{"formula": "ordered Mg₀.₇₅Zn₀.₂₅O", "sg": "No. 139", "xc": "DFT (r2SCAN)", "density [g/cm³]": 4.48, "energy above competing phases [meV/atom]": 22, "cohesive energy [eV/atom]": 4.86}
{"formula": "PbZr₃O₄F₆", "sg": "No. 225", "xc": "DFT (r2SCAN)", "formation energy [eV/atom]": -3.65}
{"formula": "Nb₂MoB₂", "sg": "No. 127", "xc": "r2SCAN, with independent particles", "film's extinction coefficient k at 193 nm": 2.49, "film's refractive index n at 193 nm": 1.89, "thickness for an optical density of 3 at 193 nm [nm]": 42}
{"formula": "Ag₂SnSeS₂", "sg": "No. 9", "xc": "DFT (r2SCAN)", "volume [Å³/atom]": 25.6}
{"formula": "Sr2RhO4", "sg": "I41/acd", "xc": "DFT (r2SCAN)", "volume [Å³/atom]": 13.7}
{"formula": "Pd₉Te₄", "sg": "No. 14", "case": "(10-1) facet", "xc": "DFT (r2SCAN)", "work function [eV]": 4.78}
{"formula": "L12 Fe3Ga", "sg": "Pm-3m", "case": "double counting: fixed, bands: pbesol, kelvin: 600", "xc": "PBEsol+DMFT at 600 K with a fixed double counting", "resistivity's change with a tenth of the assumed scattering rate [%]": 7, "paramagnet's power factor at 600 K by DMFT [μW/(cm K²)]": 0.3, "paramagnet's electronic thermal conductivity at 600 K by DMFT [W/(m K)]": 13.6}
{"formula": "GaSnO3", "sg": "P-31m", "xc": "a thermal average over PBEsol's bands (fitted to HSE06's)", "electrons' conductivity mass on HSE06's bands [mₑ]": 0.275}
{"formula": "MgCd₂S₃", "sg": "No. 36", "case": "temperature: 300, mass of: Cd, mass: 65.4", "xc": "Boltzmann equation in r2SCAN, with Cd's mass set to 65.4", "mean lattice thermal conductivity at 300 K by the Boltzmann equation in r2SCAN, with one element's mass changed [W/(m K)]": 8.32, "lattice thermal conductivity in its best direction at 300 K by the Boltzmann equation in r2SCAN, with one element's mass changed [W/(m K)]": 8.99, "lattice thermal conductivity in its worst direction at 300 K by the Boltzmann equation in r2SCAN, with one element's mass changed [W/(m K)]": 7.67, "ratio of the best direction's lattice thermal conductivity to the worst's at 300 K by the Boltzmann equation in r2SCAN, with one element's mass changed": 1.17, "mean lattice thermal conductivity with one isotope of each element at 300 K by the Boltzmann equation in r2SCAN, with one element's mass changed [W/(m K)]": 8.43, "mean width of the phonons, as a share of their frequency, at 300 K by the Boltzmann equation in r2SCAN, with one element's mass changed [%]": 1.59}
{"formula": "SrCa₂Ga₄", "sg": "No. 71", "xc": "DFT (r2SCAN)", "bulk modulus [GPa]": 43}
{"formula": "MgZn3O4", "sg": "Cm", "xc": "Slack's formula on r2SCAN's elastic constants", "lattice thermal conductivity at 300 K by Slack's formula [W/(m K)]": 3.4}
{"formula": "B2 CaPd", "case": "(221) facet", "xc": "DFT (r2SCAN)", "surface energy [J/m2]": 0.88}